Formula, Case, Functional, Remark, Shortest N_ads–Zn_surf bond distance [Å], "min. d(H···F), H-bond with the adsorbed molecule's N-H as the donor [Å]", Largest change in N-H bond length on adsorption [Å], Largest change in C-N bond length on adsorption [Å]
"HNMe2 adsorbed on fluorinated wurtzite ZnO(0001), with 5.6 bridging F per nm²", "molecular adsorption, coverage 0.92 nm⁻²", r2SCAN+rVV10, the slab has an unscreened polarization field; a bond of the surface opens, 2.04, 1.72, 0.024, 0.021